Computed values

When Ti2AuSi2 (space group P4/mbm) is calculated with r²SCAN, the average partial charge on titanium by Bader partitioning is 1.35 e, the average partial charge on gold by Bader partitioning is -1.31 e and the average partial charge on silicon by Bader partitioning is -0.69 e.

When IBrCl2 (space group P-1) is calculated with r2SCAN+rVV10, the me* is 0.67 mₑ.

When NaTbSi2O6 (space group P-1) is calculated with r²SCAN, the volume is 14 Å^3/atom.

We ran r²SCAN on CaY3Se4 (space group Cmmm) and found that its ρλ figure of merit along the worst transport axis is 17.7 ×10⁻¹⁶ Ω m².

When LaPdTl (space group P-62m) is calculated with r²SCAN, the spectral reflectance R(λ) at 450 nm is 43 %, the spectral reflectance R(λ) at 550 nm is 52 %, the spectral reflectance R(λ) at 633 nm is 56 % and the spectral reflectance R(λ) at 650 nm is 56 %.

We ran r²SCAN on Ca2RuPdSn4 (space group Amm2) and found that its volume is 23 Å^3/atom.

When Sc6RuIr5 (space group Cmmm) is calculated with r²SCAN, the ρλ figure of merit along the worst transport axis is 19.5 ×10⁻¹⁶ Ω m².

We ran r²SCAN on Ti5Ga2P2 (space group Cmce) and found that its titanium 3d occupation number per atom is 3.0, its normalized first moment of the occupied Ti 3d projected density of states about EF is -1.80 eV, its gallium 4s occupation number per atom is 1.3, its normalized first moment of the occupied Ga 4s projected density of states about EF is -6.48 eV, its gallium 4p occupation number per atom is 2.5 and its normalized first moment of the occupied Ga 4p projected density of states about EF is -2.21 eV.

When ScInVCl6 (space group P-31c) is calculated with r2SCAN+U+rVV10 shifted to the HSE06 gap, the RI (long-wavelength limit) is 1.89, the ion-clamped dielectric constant is 3.56, the 589 nm refractive index is 1.95, the birefringence Δn at long wavelengths is 0.015, the birefringence at 589 nm is 0.017 and the Abbe coefficient is 16.

When Sr2InSnN (space group P2_1/m) is calculated with r2SCAN+rVV10, the Sr 4d projected DOS at the Fermi level (states/eV per Sr atom) is 0.046, the In 5s projected DOS at the Fermi level (states/eV per In atom) is 0.005, the In 5p projected DOS at the Fermi level (states/eV per In atom) is 0.068, the Sn 5s projected DOS at the Fermi level (states/eV per Sn atom) is 0.00, the Sn 5p projected DOS at the Fermi level (states/eV per Sn atom) is 0.019 and the N 2p projected DOS at the Fermi level (states/eV per N atom) is 0.011.

When PdCuGa (space group C2/m) is calculated with r²SCAN, the density of states at the Fermi level is 0.32 per eV per atom.

When BiRh(SeO3)3 (space group P212121) is calculated with r²SCAN, the r2SCAN band gap without spin-orbit coupling is 1.92 eV.